DFT results

Compound & Symmetry & System & Functional & Remark & Result \\
\hline
HgCdS$_{2}$ & P3m1, no. 156 & valence-band holes & HSE06 with spin–orbit coupling & - & (PF/τ)_max (300 K) 7.9 ×10¹⁰ W/(m K² s); (PF/τ)_max (600 K) 27 ×10¹⁰ W/(m K² s); (PF/τ)_max (900 K) 49 ×10¹⁰ W/(m K² s) \\
MgZnTe$_{2}$ & P3m1, no. 156 & electrons in the conduction band & r²SCAN with spin–orbit coupling & - & maximum power factor divided by relaxation time at 600 K with a Seebeck coefficient magnitude of at least 100 μV/K 4.4 ×10¹⁰ W/(m K² s) \\
AgRhSe$_{2}$ & R$\bar{3}$m, no. 166 & electrons in the conduction band & r²SCAN with spin–orbit coupling & The undoped crystal's own electrons and holes change the coefficient by 10 μV/K or more up to 10¹⁹ per cm³ at 600 K and up to 10²⁰ at 900 K, and the second set's often at heavier doping and lower temperature too. Those values hang on the gap, and on giving electrons and holes the same relaxation time. r2SCAN usually makes a gap too narrow. HSE06 gives these bands a gap of 0.70 eV & (PF/τ)_max (300 K) 13 ×10¹⁰ W/(m K² s); (PF/τ)_max (600 K) 36 ×10¹⁰ W/(m K² s); (PF/τ)_max (900 K) 68 ×10¹⁰ W/(m K² s) \\
Ba$_{2}$SiN$_{2}$ & Cmce, no. 64 & valence-band holes & r²SCAN with spin–orbit coupling & The undoped crystal's own electrons and holes change the coefficient by 10 μV/K or more up to 10²⁰ per cm³ at 300 K, up to 10²⁰ at 600 K and up to 10²¹ at 900 K, and the second set's often at heavier doping and lower temperature too. Those values, of which some even have their sign reversed, hang on the overlap, and on giving electrons and holes the same relaxation time. r2SCAN can close a real gap & (PF/τ)_max (300 K) 11 ×10¹⁰ W/(m K² s); (PF/τ)_max (600 K) 8.8 ×10¹⁰ W/(m K² s); (PF/τ)_max (900 K) 6.0 ×10¹⁰ W/(m K² s) \\